Calculated properties

r2SCAN predicts that Hf2TiVO8 (Cm) (-0.75% [001] uniaxial strain) has a longest center-to-vertex distance in the O coordination polyhedron of 2.511 Å and a mean lateral strain ε_lat of 0.242 %.

PBE predicts that hafnium titanate (P21/m) (under 3 GPa) has a longest center-to-vertex distance in the O coordination polyhedron of 2.297 Å and a ΔV/V0 of -2.027 %.

r2SCAN predicts that Ba3ZrTi2O9 (Pmm2) has a longest center-to-vertex distance in the O coordination polyhedron of 2.139 Å.

PBE gives tantalum pentoxide (Pmm2) (-1% [100] uniaxial strain) a longest center-to-vertex distance in the O coordination polyhedron of 2.177 Å and a mean lateral strain ε_lat of 0.091 %.